{"compound": "scandium gallium carbide ScGa3C3", "space_group": "P-6m2, No. 187", "system": "(11-20) surface, 3.4 Å thin film", "method": "DFT (LDA)", "calculated band-gap energy [eV]": 0.00}
{"compound": "4H-tin disulfide", "system": "arsenic atom occupying a sulfur lattice site (AsS) (site 1 of 2), with 25% arsenic", "method": "PBE+D3(BJ)", "a-axis length [Å]": 3.613, "c [Å]": 12.13, "average of the 3 shortest interatomic distances from the doping site [Å]": 2.804, "change in cell volume per atom [%]": 1.595}